{"compound": "Si36F8O68 model of FSG (SiOF) containing 7 atom % F", "system": "one Ne atom, lowest-energy solute site in one amorphous cell, centred 2.93 Å from the nearest atom of the solute-free host, minimum solute–host separation r(Ne–O) = 2.94 Å", "method": "PBE0-D3(BJ) on r²SCAN+rVV10 geometries", "remark": "not checked against measurements; the glass is a bond-switching model", "binding energy of the dissolved species in the host (free gas as zero, negative if bound) [eV]": -0.07}
{"compound": "Hf1 Mo1 P1", "space_group": "P-62m", "system": "r2SCAN-relaxed structure", "method": "r²SCAN + Boltzmann transport with a constant mean free path", "remark": "not checked against measurements", "[ρ(B) − ρ(0)]/ρ(0) (orbital, B ⊥ J, mean of three axes, Bλ = 100 T nm) [%]": 3.1, "[ρ(B) − ρ(0)]/ρ(0) (orbital, B ⊥ J, mean of three axes, Bλ = 1000 T nm) [%]": 72, "three-axis-averaged longitudinal orbital magnetoresistance at Bλ = 100 T·nm [%]": 1.9, "three-axis-averaged longitudinal orbital magnetoresistance at Bλ = 1000 T·nm [%]": 35}
{"compound": "B2 ScCd", "system": "r2SCAN-relaxed structure", "method": "r2SCAN meta-GGA", "ρ₀ × λ, isotropic constant electron mean free path [×10⁻¹⁶ Ω m²]": 11.8}
{"compound": "SiF3* → SiF2* + F* on Ni/Si-terminated NiSi(111)", "method": "r²SCAN+rVV10//rev-vdW-DF2", "remark": "the same calculation in rev-vdW-DF2 missed its lab check", "intrinsic activation energy of the surface step, from the adsorbed reactant [eV]": 0.62}
{"compound": "p(2×1)-O/Mo(110) (0.5 ML, threefold hollow)", "system": "Cl atom (bonded to 3 Mo of the surface; one of 2 alike) of reacted Cl2 (split into 2 × Cl (on Mo)), adsorbate coverage of 0.89 per nm²", "method": "r²SCAN on r²SCAN+rVV10 geometries", "remark": "other products may be lower", "ground-state partial charge on Cl from Bader analysis [e]": -0.54, "q_Bader(Cl) with the core hole (hole charge included) [e]": -0.03, "Bader electrons gained by the adsorbate upon core-hole creation (overestimates the charge transfer)": 0.50}
{"compound": "polar Pca2₁ phase of ZrO2 with 6.25 cat.% In and compensating vacancies on 1.56% of O sites", "system": "relaxed lattice parameters and positions (zero stress), one Zr30In2O63 SQS, no configurational averaging", "method": "HSE06 on r²SCAN+rVV10 geometries", "remark": "not checked against measurements", "calculated VBM–CBM gap (counting any defect levels) [eV]": 4.95}
{"compound": "InMe3 adsorbed on amorphous HfO2 with 6.7 F per nm²", "system": "molecular adsorption, coverage 0.84 nm⁻²", "method": "r²SCAN+rVV10", "remark": "not checked against measurements; one small patch, and a learned potential made the glass; the surface is metastable, as it has a lower form", "E_slab+ads − E_slab − E_ads,free [eV]": -1.30}
{"compound": "H2S adsorbed on Cu(100), with half a layer of Cl in fourfold hollows (c(2×2))", "system": "molecular adsorption, coverage 0.99 nm⁻²", "method": "rev-vdW-DF2", "remark": "not checked against measurements", "E_slab+ads − E_slab − E_ads,free [eV]": -0.15}
{"compound": "the gas-phase dissociation Sr(OH)⁻ → Sr + OH⁻", "method": "ωB97M-V//ωB97X-D3(BJ)", "remark": "not checked against measurements", "dissociation energy (T = 0 K) [eV]": 3.01}
{"compound": "Rh(acac)(CO)2 adsorbed on Rh(111) precovered with 5.7 NH per nm²", "system": "1.57 nm² cell, acac: acetylacetonate", "method": "RPBE//rev-vdW-DF2", "remark": "the same calculation in rev-vdW-DF2 missed its lab check on clean surfaces", "chemisorption or physisorption energy (negative if bound) [eV]": -0.19, "adsorption energy relative to that on the clean surface (positive = destabilized) [eV]": 0.48}
{"compound": "ZrCl4 on the dehydroxylated, siloxane-bridged α-quartz SiO2(0001) surface", "system": "molecular adsorption, coverage 0.70 nm⁻²", "method": "r²SCAN+rVV10", "Q_Bader(adsorbate), net [e]": 0.02, "vacuum level shift ΔE_vac due to adsorption [eV]": 0.08}
{"compound": "gas-phase dissociative electron attachment e⁻ + nPrCOOH → nPr⁻ + HOCO", "system": "parent molecule: butyric acid", "method": "ωB97M-V//ωB97X-D3(BJ)", "remark": "not checked against measurements", "thermochemical threshold at 0 K [eV]": 4.12}